DFT results

Formula & System & Method & Remark & Result \\
\hline
InP & complex formed by a vacant In site and Si at the In position (Va$_{In}$–Si$_{In}$), q = -2, point group Cs & r2SCAN meta-GGA & further local modes may be missing & mean bond length d_Si–P from the defect Si to its 4 nearest P atoms (64-atom host supercell, 1×1×1 k-mesh) 2.311 Å; total spin magnetic moment 0 Bohr magnetons \\
fluorinated α-phase Al$_{2}$O$_{3}$(0001) with 10.2 F per square nanometre & reaction Al* + 3 F* + 3 Si(CH3)3(OCH3)(g) → Al vacancy + Al(OCH3)3(g) + 3 SiF(CH3)3(g) at a top Al atom (originally bonded to 3 F and 3 O), surface: rebuilt, cell area: 1.37 nm² & HSE06-D3(BJ)//r2SCAN+rVV10 & r2SCAN+rVV10 missed its lab check on which materials etch; the starting site has a lower form; the surface has many rebuilt forms, and lower ones may exist & energy of the overall reaction per atom removed 4.48 eV \\
3R-MoS$_{2}$ & N in an interstitial position (N$_{i}$) & r2SCAN+rVV10 with HSE06 band edges & a lower state may be missing; such peaks were too low in GaN & PL band maximum ħω_max for radiative capture of a CBM electron in charge state 0 0.74 eV \\
initially clean (10$\bar{1}$0) facet of wurtzite-phase ZnO with HCl adsorbed to an areal density of 1.5 × 10¹⁴ cm⁻² & removal of one surface atom as ZnCl2(g), 1.34 nm^2 surface supercell & HSE06//r2SCAN+rVV10 & not checked against measurements; an upper bound & lowest removal energy found among the sites, with any ligands supplied by the surface 2.96 eV \\
free-standing ZrO$_{2}$ slab (parent phase: monoclinic P21/c, orientation: (001), cation layers: 6) & 27 Å² surface cell with 1 O chemisorbed on each side of the slab in a peroxide configuration & r2SCAN on r2SCAN+rVV10 geometries & not checked against measurements & surface energy (mean of both faces, relative to the crystal and free O2 at 0 K) 1.64 J m⁻²; energy above the monoclinic bulk (space group P21/c), with O$_{2}$ referenced to the free molecule at 0 K 457.3 meV per cation; adsorption energy per O atom as peroxide, relative to the bare film and O$_{2}$ (negative if favorable) 0.097 eV; magnitude of the vacuum potential step across the slab 0.01 eV \\
dried non-crystalline SiO$_{2}$ with strained, surface-exposed Si and free OH at an areal density of 1.4 nm⁻² & O atom (in OH; bonded to H, and to Si of the surface; accepting an H bond from O, donating an H bond to O) of reacted H2O (split into OH (on Si) and H (on O)), adsorption density 0.69 nm⁻² & r2SCAN ΔSCF on r2SCAN+rVV10 geometries & not checked against measurements; one small patch, and a learned potential made the glass; the surface is metastable, as it has a lower form; other products may be lower & O 1s CLS relative to O coordinated to 2 H in an isolated H$_{2}$O molecule -1.03 eV; initial-state part of BE(O 1s) − BE(1s of O bonded to 2 H in H$_{2}$O gas) 0.87 eV; final-state contribution to the O 1s core-level shift relative to O bonded to 2 H in gas-phase H$_{2}$O -1.90 eV \\
gaseous MoO2Cl(OEt)⁻ & doublet, anion of: chloro(ethoxo)dioxomolybdenum & ωB97X-D3(BJ) & - & zero-point vibrational energy 2.107 eV \\
pre-reaction complex of the gas-phase insertion NbCl$_{5}$ + SiCl$_{2}$ → Nb(SiCl$_{3}$)Cl$_{4}$ & 2S+1 = 1 & r2SCAN-D4//ωB97X-D3(BJ) & not checked against measurements & relative enthalpy at 298 K (vs. separated reactants) -46.3 kJ mol⁻¹ \\
•N≡Ga2Al center near the Si$_{3}$N$_{4}$ interface with polar Al$_{0.25}$Ga$_{0.75}$N surfaces & 1.0 Å into the Al0.25Ga0.75N from interface 2, the N face, (000-1), of Al0.25Ga0.75N against Si3N4, total charge 0, reaction: N-H + H′2 → N-H′ + HH′ & r2SCAN + transition-state theory with a kT/h prefactor & one path at one site in one model; an end point may not be fully relaxed; more than one step, with one saddle converged; not checked against measurements & log10(k$_{f}$/s⁻¹) with zero-point energy correction at 125 °C -6.8; log10(k$_{f}$/s⁻¹) with zero-point energy correction at 400 °C 1.5 \\
non-crystalline SiC hydrogenated to 42 at.% H (cell formula Si$_{40}$C$_{44}$H$_{60}$) & reaction Si-C + HF → Si-F + H-C of one molecule with one Si-C bond, at one 1.91 Å bond picked for a low product, with the attacked Si bonded to 1 H and 3 C, and the leaving C to 1 H and 3 Si at angles of 101°, 103° and 131° to the bond & PBE0-D3(BJ) on r2SCAN+rVV10 geometries & barely checked against measurements; the glass is a bond-switching model; probably about 0.2 eV too low, to judge by coupled cluster on molecules & TS energy (relative to the isolated molecule and bare glass) 1.32 eV; activation energy relative to the molecule's lowest-energy state next to the bond 1.53 eV \\
neutral complex [WO(H$_{2}$PO$_{4}$)$_{2}$(OH)$_{2}$(H$_{2}$O)] in water & octahedral, singlet, ligand bound by 2 phosphoryl O, protonated at phosphoryl O ×4; ligand, in any protonation state: phosphate & ωB97M-V/SMD//B3LYP-D4 with 12 explicit outer waters & - & total intrinsic atomic orbital (IAO) charge on the outer waters 0.38 e \\
N(CH$_{3}$)$_{2}$/Ti$_{5}$Si$_{3}$(0001), Si/Ti-terminated surface & cell cross-section 1.44 nm^2 & r2SCAN+rVV10//rev-vdW-DF2 & not checked against measurements; the surface itself rearranges; run without spin, with rev-vdW-DF2's change with spin added & adlayer formation energy per adsorbate at 4.9 nm⁻², from CH$_{4}$(g), NH$_{3}$(g) and H$_{2}$(g) 1.12 eV \\